At the r2SCAN molecular dynamics level, the recoil ejection of Hf from the surface of initially bare amorphous HfO2, then modified (O replaced by 2 Br: 0.8 per nm²) (kick along the outward normal to the Hf atom, which has 5 Hf-O and 1 Hf-Br bonds to the surface and lies 1.65 Å below the highest atom, 1.19 nm² cell at 0 K, one trajectory after a recoil of 19.2 eV, the departing fragment being the kicked atoms with any ligands that hung on them, less any that have broken away) (remark: a learned potential made the glass) shows a maximum restoring force on the departing fragment of 9.00 eV/Å and a rise of the departing fragment at the maximum attractive force of 3.03 angstrom.